DFT results

Formula & Symmetry & Case & Theory & Result \\
\hline
In$_2$Ga$_4$PSb$_5$ & Cm, #8 & - & PET-OMat-S (machine-learned potential) & Hill-averaged shear modulus G$_H$ 25.98 GPa; VRH Young's modulus 65.14 GPa; ν$_{VRH}$ 0.254; estimated Vickers hardness (empirical correlation) 3.923 GPa; longitudinal sound velocity v$_l$ (polycrystalline) 3.881 km/s; S-wave velocity of the polycrystalline material 2.230 km/s \\
Hf$_3$V$_2$O$_{10}$ & R$\bar{3}$m, #166 & - & PET-OMat-S (machine-learned potential) & Hill-averaged shear modulus G$_H$ 113.3 GPa; VRH Young's modulus 294.9 GPa; elastic modulus C$_{11}$ 396.7 GPa; elastic modulus C$_{12}$ 152.7 GPa; elastic modulus C$_{13}$ 199.7 GPa; elastic modulus C$_{33}$ 328.0 GPa \\
VIr$_4$Ge$_3$ & I4/mmm, #139 & - & PET-OMat-S (machine-learned potential) & Hill-averaged shear modulus G$_H$ 32.42 GPa; VRH Young's modulus 91.96 GPa; elastic modulus C$_{11}$ 214.2 GPa; elastic modulus C$_{12}$ 198.3 GPa; elastic modulus C$_{13}$ 136.4 GPa; elastic modulus C$_{33}$ 318.8 GPa \\
Rb2LiMnH6 & P-3m1 & - & LDA & Hill-averaged shear modulus G$_H$ 11.62 GPa; VRH Young's modulus 29.26 GPa; elastic modulus C$_{11}$ 42.51 GPa; elastic modulus C$_{12}$ 15.23 GPa; elastic modulus C$_{13}$ -0.25 GPa; elastic modulus C$_{33}$ 68.39 GPa \\
LaCo$_2$Zn$_2$ & I4/mmm, #139 & on the lattice of LaPt2Zn2 & MACE-MPA-0 (machine-learned potential) & Hill-averaged shear modulus G$_H$ 19.95 GPa; VRH Young's modulus 49.80 GPa; elastic modulus C$_{11}$ 61.37 GPa; elastic modulus C$_{12}$ 23.51 GPa; elastic modulus C$_{13}$ 21.45 GPa; elastic modulus C$_{33}$ 44.87 GPa \\
Cs$_2$NaGaBr$_6$ & Fm$\bar{3}$m, #225 & - & r2SCAN & Hill-averaged shear modulus G$_H$ 11.57 GPa; VRH Young's modulus 29.05 GPa; elastic modulus C$_{11}$ 37.25 GPa; elastic modulus C$_{12}$ 11.11 GPa; elastic modulus C$_{44}$ 10.66 GPa \\
MnCu$_{14}$Sn & P4/mmm, #123 & - & MACE-MPA-0 (machine-learned potential) & Hill-averaged shear modulus G$_H$ 40.54 GPa; VRH Young's modulus 109.5 GPa; elastic modulus C$_{11}$ 191.6 GPa; elastic modulus C$_{12}$ 69.68 GPa; elastic modulus C$_{13}$ 112.1 GPa; elastic modulus C$_{33}$ 134.5 GPa \\
Hf4AlC2Se & P-6m2 & - & PET-MAD-S 1.6 (machine-learned potential) & Hill-averaged shear modulus G$_H$ 113.4 GPa; VRH Young's modulus 267.8 GPa; elastic modulus C$_{11}$ 276.2 GPa; elastic modulus C$_{12}$ 58.10 GPa; elastic modulus C$_{13}$ 76.72 GPa; elastic modulus C$_{33}$ 284.4 GPa \\
NbCo$_3$Si$_4$ & R3, #146 & - & PET-OMat-S (machine-learned potential) & Hill-averaged shear modulus G$_H$ 59.47 GPa; VRH Young's modulus 159.2 GPa; elastic modulus C$_{11}$ 243.4 GPa; elastic modulus C$_{12}$ 119.5 GPa; elastic modulus C$_{13}$ 122.5 GPa; elastic modulus C$_{33}$ 263.7 GPa \\
Sc$_3$PdNi$_2$ & P4/mmm, #123 & - & MACE-MPA-0 (machine-learned potential) & Hill-averaged shear modulus G$_H$ 42.57 GPa; VRH Young's modulus 112.8 GPa; elastic modulus C$_{11}$ 168.0 GPa; elastic modulus C$_{12}$ 73.41 GPa; elastic modulus C$_{13}$ 78.56 GPa; elastic modulus C$_{33}$ 167.4 GPa \\
Ba$_2$IrO$_4$ & I4/mmm, #139 & on the lattice of Sr2IrO4 & SevenNet-l3i5 (machine-learned potential) & Hill-averaged shear modulus G$_H$ 52.53 GPa; VRH Young's modulus 144.1 GPa; elastic modulus C$_{11}$ 304.9 GPa; elastic modulus C$_{12}$ 109.8 GPa; elastic modulus C$_{13}$ 124.9 GPa; elastic modulus C$_{33}$ 362.2 GPa \\
ScNbRu & Pmmm & - & PET-OMat-S (machine-learned potential) & Hill-averaged shear modulus G$_H$ 66.14 GPa; VRH Young's modulus 172.2 GPa; ν$_{VRH}$ 0.302; longitudinal sound velocity v$_l$ (polycrystalline) 5.553 km/s; S-wave velocity of the polycrystalline material 2.958 km/s; Debye temperature from elastic wave velocities 379.0 K \\